Calculated properties

Q: What does transition-state theory on ωB97M-V//r²SCAN+rVV10 give for H2O adsorbed on a full inhibitor layer of 1-octanethiol (bound by OctSH + OH* → C8H17S* + H2O; 4.2 per nm²) on amorphous HfO2 with 6.7 OH per nm² (1.19 nm² cell) (remark: r2SCAN+rVV10 missed its lab check on layers' densities and losses; one patch of a glass that a learned potential made)?
A: The activation energy for molecular desorption from the Arrhenius equation at 250 °C is 1.07 eV, the decadic logarithm of the molecular desorption rate constant in s⁻¹ at 150 °C is 4.0, the decadic logarithm of the molecular desorption rate constant in s⁻¹ at 250 °C is 6.4, the decadic logarithm of the molecular desorption rate constant in s⁻¹ at 350 °C is 8.0 and the decadic logarithm of the molecular desorption rate constant in s⁻¹ at 450 °C is 9.2.

Task: estimate the transition-state theory on optB88-vdW//r²SCAN+rVV10 result for HfCl4 adsorbed on a full inhibitor layer of benzoic acid (bound by PhCOOH + OH* → C7H5O2* + H2O; 3.4 per nm²) on amorphous SiO2 with 4.1 OH per 100 Å² of surface (1.45 nm² supercell) (remark: not checked against measurements; one patch of a glass that a learned potential made; the slab has a lower form; with estimated vibrations).
Answer: activation energy for molecular desorption from the Arrhenius equation at 250 °C 1.05 eV, decadic logarithm of the molecular desorption rate constant in s⁻¹ at 150 °C 5.4, decadic logarithm of the molecular desorption rate constant in s⁻¹ at 250 °C 7.8 and decadic logarithm of the molecular desorption rate constant in s⁻¹ at 350 °C 9.5